Compound & System & Theory & Remark & Result \\
\hline
supported Co cluster of 2 atoms on α-SiO₂(101) (cristobalite) with 4.9 single SiOH/nm² & most stable configuration found, no reaction with the surface & r2SCAN+rVV10 & this method missed its lab check & energy gain per atom on clustering of isolated adatoms (positive if clustering is favourable) 0.87 eV; ΔE for detaching one adatom to infinite separation on the surface 1.75 eV; cohesive energy per atom of the adsorbed cluster, including its bonding to the surface, vs. free atoms (positive = bound) 1.71 eV \\
In2 adsorbed on clean wurtzite ZnO(101̄0) & most stable configuration found, no reaction with the surface & r2SCAN+rVV10 & this method missed its lab check & energy gain per atom on clustering of isolated adatoms (positive if clustering is favourable) -0.10 eV; ΔE for detaching one adatom to infinite separation on the surface -0.19 eV; cohesive energy per atom of the adsorbed cluster, including its bonding to the surface, vs. free atoms (positive = bound) 2.25 eV \\
Sb_5 cluster on Ru(0001) with a 1/4 ML (2×2) O overlayer in hcp hollow sites & most stable configuration found, no reaction with the surface & r2SCAN+rVV10 & this method missed its lab check; the slab's magnetism may be an artefact & energy gain per atom on clustering of isolated adatoms (positive if clustering is favourable) -0.25 eV; ΔE for detaching one adatom to infinite separation on the surface -0.32 eV; cohesive energy per atom of the adsorbed cluster, including its bonding to the surface, vs. free atoms (positive = bound) 3.88 eV \\
Ni_4 on OH-covered monoclinic HfO₂(1̄11) (terminal OH: 2.3 nm⁻², bridging OH: 2.3 nm⁻²) & most stable configuration found, no reaction with the surface & rev-vdW-DF2 & the same calculation in r2SCAN+rVV10 missed its lab check & energy gain per atom on clustering of isolated adatoms (positive if clustering is favourable) 0.24 eV; ΔE per atom relative to bulk metal 1.65 eV; energy required to break up into separate 2- and 2-atom clusters on the surface 1.93 eV \\